scandium zirconium nitride ScZr2N2 in R-3m by r2SCAN -> volumetric mass density 5.93 g/cm3, energy above the convex hull of competing phases 57 meV atom⁻¹, crystal binding energy relative to isolated atoms 6.65 eV atom⁻¹, N(E_F) 0.46 per eV per atom
AuHf10C8S3 in C2/m by r2SCAN -> volumetric mass density 11.27 g/cm3, energy above the convex hull of competing phases 57 meV atom⁻¹, crystal binding energy relative to isolated atoms 7.37 eV atom⁻¹, N(E_F) 0.11 per eV per atom
PtCo2Ge4As2 in P2_1/c by r2SCAN -> volumetric mass density 8.68 g/cm3, crystal binding energy relative to isolated atoms 4.23 eV atom⁻¹, N(E_F) 0.229 per eV per atom
tantalum selenide TaSe in R-3m by r²SCAN+rVV10 -> volumetric mass density 10.27 g/cm3, energy above the convex hull of competing phases 62 meV atom⁻¹, crystal binding energy relative to isolated atoms 6.21 eV atom⁻¹, N(E_F) 0.34 per eV per atom
Be12MgC5N2 in R-3m by r²SCAN+rVV10 -> volumetric mass density 2.64 g/cm3, energy above the convex hull of competing phases 8 meV atom⁻¹, crystal binding energy relative to isolated atoms 5.36 eV atom⁻¹
SrPd2Si2 in I4/mmm by r2SCAN -> volumetric mass density 6.40 g/cm3, energy above the convex hull of competing phases -12 meV atom⁻¹, crystal binding energy relative to isolated atoms 4.63 eV atom⁻¹, N(E_F) 0.54 per eV per atom
Th-Ir-Pt-Ga compound Th2Ir2Pt4Ga in C2 by r2SCAN -> volumetric mass density 16.79 g/cm3, energy above the convex hull of competing phases 51 meV atom⁻¹, crystal binding energy relative to isolated atoms 6.69 eV atom⁻¹, N(E_F) 0.43 per eV per atom
platinum telluride PtTe4 in C2/m by r²SCAN+rVV10 -> volumetric mass density 8.80 g/cm3, energy above the convex hull of competing phases 94 meV atom⁻¹, crystal binding energy relative to isolated atoms 3.39 eV atom⁻¹, N(E_F) 0.53 per eV per atom
lithium mercury tin phosphide LiHgSn2P2 in P-3m1 by r2SCAN -> volumetric mass density 6.06 g/cm3, energy above the convex hull of competing phases 40 meV atom⁻¹, crystal binding energy relative to isolated atoms 2.75 eV atom⁻¹, N(E_F) 0.27 per eV per atom
bismuth selenide Bi8Se in P-3m1 by r²SCAN+rVV10 -> volumetric mass density 9.85 g/cm3, energy above the convex hull of competing phases 90 meV atom⁻¹, crystal binding energy relative to isolated atoms 2.55 eV atom⁻¹, N(E_F) 0.77 per eV per atom
Hf-Mn-Ir compound HfMnIr2 in Fm-3m by r2SCAN -> volumetric mass density 16.17 g/cm3, energy above the convex hull of competing phases 29 meV atom⁻¹, crystal binding energy relative to isolated atoms 6.77 eV atom⁻¹, N(E_F) 0.19 per eV per atom
rubidium sodium yttrium oxide RbNaY2O4 in P6_3/mmc by r2SCAN -> volumetric mass density 4.70 g/cm3, crystal binding energy relative to isolated atoms 5.64 eV atom⁻¹
Na8GdGa4AlGe6O24B2H8 in P-4 by r2SCAN -> volumetric mass density 3.23 g/cm3, energy above the convex hull of competing phases 107 meV atom⁻¹, crystal binding energy relative to isolated atoms 4.54 eV atom⁻¹
AsS3 in I2_13 by r²SCAN+rVV10 -> volumetric mass density 1.78 g/cm3, crystal binding energy relative to isolated atoms 3.02 eV atom⁻¹
NaBC7 in Pm by r2SCAN -> volumetric mass density 1.95 g/cm3, energy above the convex hull of competing phases 29 meV atom⁻¹, crystal binding energy relative to isolated atoms 6.81 eV atom⁻¹, N(E_F) 0.02 per eV per atom
sodium bismuth niobium oxide Na2BiNbO6 in R3 by r2SCAN -> volumetric mass density 5.41 g/cm3, energy above the convex hull of competing phases 45 meV atom⁻¹, crystal binding energy relative to isolated atoms 4.76 eV atom⁻¹
MnSn in P6/mmm by r2SCAN -> volumetric mass density 7.18 g/cm3, energy above the convex hull of competing phases 10 meV atom⁻¹, crystal binding energy relative to isolated atoms 3.29 eV atom⁻¹, N(E_F) 0.41 per eV per atom
Pd3AgAu5 in P31m by r2SCAN -> volumetric mass density 15.69 g/cm3, energy above the convex hull of competing phases 40 meV atom⁻¹, crystal binding energy relative to isolated atoms 3.64 eV atom⁻¹, N(E_F) 0.38 per eV per atom
ordered CdTe0.875Se0.125 in F-43m by r²SCAN+rVV10 -> volumetric mass density 5.74 g/cm3, energy above the convex hull of competing phases 7 meV atom⁻¹, crystal binding energy relative to isolated atoms 2.45 eV atom⁻¹
K-Th-Pt compound KThPt4 in R32 by r2SCAN -> volumetric mass density 12.25 g/cm3, energy above the convex hull of competing phases 32 meV atom⁻¹, crystal binding energy relative to isolated atoms 5.74 eV atom⁻¹, N(E_F) 0.41 per eV per atom
nickel gallium aluminum silicide Ni2GaAlSi in P3m1 by r2SCAN -> volumetric mass density 6.23 g/cm3, energy above the convex hull of competing phases 14 meV atom⁻¹, crystal binding energy relative to isolated atoms 4.58 eV atom⁻¹, N(E_F) 0.24 per eV per atom
Ni-Sn compound NiSn in C2/m by r2SCAN -> volumetric mass density 9.00 g/cm3, energy above the convex hull of competing phases 21 meV atom⁻¹, crystal binding energy relative to isolated atoms 4.15 eV atom⁻¹, N(E_F) 0.31 per eV per atom
SnFe2K2Si5O16 in P1 by r²SCAN+U -> volumetric mass density 2.96 g/cm3
CoSbSe in Pmn21 by r²SCAN+D3 -> volumetric mass density 7.87 g/cm3, energy above the convex hull of competing phases 8 meV atom⁻¹, N(E_F) 0.12 per eV per atom [experiment: CoSbSe (marcasite type, Pnnm): density 7.68 g/cm³ (298 K, X-ray density)]